First-principles data

Q: What does ωB97M-V//r²SCAN+rVV10 give for the etch step (*O)2Si(OH)2 + HF(g) + H2O(g) → (*O)SiF(OH)2 + *OH + H2O(g) (HF breaking the Si-O back bond, with H2O as the proton's relay) on amorphous SiO2 with 4.1 OH per nm² (at a site where one Si atom starts bonded to O at 1.60, O at 1.63, O at 1.64, O at 1.64 Å, 1.45 nm² cell) (remark: r2SCAN+rVV10 missed its lab check on barriers; a better way to the gas may need less; one patch of a glass that a learned potential made; one site of one small amorphous model; the surface is metastable, as it has a lower form)?
A: The effective barrier including desorption, defined as the largest rise from any state to a later state is 0.82 eV.

Task: estimate the rev-vdW-DF2//r²SCAN+rVV10 result for the reaction O-H* + Ta(NMe2)5 → O-Ta(NMe2)4* + HNMe2 (first ligand exchange) on hydroxylated monoclinic ZrO2(-111), with 2.3 terminal OH, 2.3 bridging OH and 2.3 H2O per nm² (1.33 nm² cell) (remark: r2SCAN+rVV10 missed its lab check on barriers; the path ends above the lowest product, and the step's own rise may be far lower).
Answer: energetic span of the reaction path, desorption included (largest rise from any state to a later one) 0.54 eV

Q: What does r²SCAN+rVV10 give for the reaction O-H* + RuCp2 → O-Ru(C5H5)* + CpH (first ligand exchange) on hydroxylated m-HfO₂(1̄11) with 2.3 terminal and 2.3 bridging OH groups per nm² (slab model with a 1.31 nm² lateral cell) (remark: this method missed its lab check on barriers; the path ends above the lowest product, and the step's own rise may be far lower; the reference surface relaxed to a lower form)?
A: The energetic span of the reaction path, desorption included (largest rise from any state to a later one) is 2.96 eV.

Task: estimate the rev-vdW-DF2 result for nitrogen in-diffusion at the stepped Ru(101̄5) surface (θ_N = 9.9 nm⁻² (10 atoms/cell), least-bound adatom, IS: lowest on-surface minimum, FS: lowest subsurface minimum at depth ≤ 2.15 Å, rest of the adlayer still adsorbed) (remark: not checked against measurements; metastable, as a structure with two adatoms bonded lies lower; the saddle leads to a state with another adatom moved).
Answer: overall electronic energy barrier (w/o ZPVE) 1.57 eV

Q: What does BEEF-vdW on rescaled rev-vdW-DF2 geometries give for S diffusion into the Al-terminated Al₃Ta(110) surface (1.4 S atoms/nm² coverage, out of the favoured surface site into the favoured site 2.15 to 5 Å below the surface) (remark: not checked against measurements; the saddle leads to a state with a displaced host atom)?
A: The overall electronic energy barrier (w/o ZPVE) is 6.32 eV.

Task: estimate the r²SCAN+rVV10 result for the reaction O-H* + O-Hf(NEtMe)3* → (O)2Hf(NEtMe)2* + HNEtMe (later ligand exchange; following O-H* + Hf(NEtMe)4 → O-Hf(NEtMe)3* + HNEtMe; the grafted Hf is bonded to one O and two OH of the surface) on hydroxylated α-Al₂O₃(0001) surface (15.3 bridging OH nm⁻²) (slab model with a 1.37 nm² lateral cell) (remark: this method missed its lab check on barriers; the path ends above the lowest product, and the step's own rise may be far lower).
Answer: energetic span of the reaction path, desorption included (largest rise from any state to a later one) 1.02 eV

Q: What does RPBE on rescaled rev-vdW-DF2 geometries give for inward transport of H at the Si-terminated hexagonal MoSi₂(101̄1) surface (9.8 at./nm² of adsorbed H (7 per simulation cell), weakest-bound atom migrating from the shallower (≤ 2.15 Å) to the deeper (2.15–4.3 Å) subsurface region, most stable site in each, others as surface spectators) (remark: not checked against measurements)?
A: The overall electronic energy barrier (w/o ZPVE) is 0.55 eV.

Task: estimate the BEEF-vdW on rescaled rev-vdW-DF2 geometries result for C penetration into TiSi(210) (Si/Ti termination) (axes b < c < a, 1.0 C atoms/nm², from its most stable site on the surface to that up to 2.15 Å deep) (remark: not checked against measurements).
Answer: overall electronic energy barrier (w/o ZPVE) 0.58 eV

Q: What does HSE06-D3(BJ)//r²SCAN+rVV10 give for the reaction O-Ti(NMe2)3* → O-Ti(NMe2)(NMeCH2)* + HNMe2 (hydrogen transfer between ligands; following O-H* + Ti(NMe2)4 → O-Ti(NMe2)3* + HNMe2; the grafted Ti is bonded to one O of the surface) on anatase TiO₂(001) with a terminal hydroxyl coverage of 4.7 OH/nm² (slab model with a 1.28 nm² lateral cell) (remark: not checked against measurements; the path ends above the lowest product, and the step's own rise may be far lower; the starting surface has a lower form)?
A: The energetic span of the reaction path, desorption included (largest rise from any state to a later one) is 2.34 eV.

Task: estimate the BEEF-vdW on rescaled rev-vdW-DF2 geometries result for outward diffusion of N at the Si-terminated C49-TiSi₂(021) surface (axes a < c < b, the most weakly bound atom of an adsorbed layer of 4.9 N atoms/nm² (4 per cell), with the others left on the surface, from its most stable site up to 2.37 Å deep to that on the surface) (remark: not checked against measurements; the real surface would probably be partly covered by its own adatoms).
Answer: overall electronic energy barrier (w/o ZPVE) 0.67 eV

Task: estimate the HSE06-D3(BJ)//r²SCAN+rVV10 result for the ligand transfer F* + AlCl(CH3)2 → CH3* + AlFCl(CH3), which hands CH3 to a top La atom (originally bonded to 9 F; already with 2 CH3 in place of as many F) on LaF₃ (0001) (periodic surface cell, 1.33 nm² in area) (remark: r2SCAN+rVV10 missed its lab check on barriers; a higher saddle may lie on the way; the ligand ends on another atom).
Answer: effective barrier including desorption, defined as the largest rise from any state to a later state 2.94 eV

Task: estimate the r²SCAN+rVV10 on rescaled rev-vdW-DF2 geometries result for F diffusing outward at the Mo(100) surface (F areal density 1.3 nm⁻², from the energetically preferred site 2.15–4.3 Å below the surface to that in the top 2.15 Å) (remark: not checked against measurements).
Answer: overall electronic energy barrier (w/o ZPVE) 0.33 eV